Crystal	Case	Theory	Remark	Result
an O vacancy near the interface of Al2O3 on Si(001)	2.8 Å into the amorphous Al2O3 from interface 1, the upper (001) face of Si against Al2O3, total charge +1, reaction: H in the O vacancy → the vacancy + H on a nearby anion	HSE	one path at one site in one model; not checked against measurements	ETS − EIS 3.26 eV; reverse activation energy 0.82 eV; energy of reaction (final minus initial state) 2.44 eV
gallium dangling bond back-bonded to three nitrogen atoms near the interface of HfO2 with the (0001) surface of GaN	0.7 Å into the GaN from interface 1, the Ga face, (0001), of GaN against HfO2, total charge 0, reaction: Ga-H → bare Ga + H on a nearby anion	r²SCAN	one path at one site in one model; not checked against measurements	ETS − EIS 2.10 eV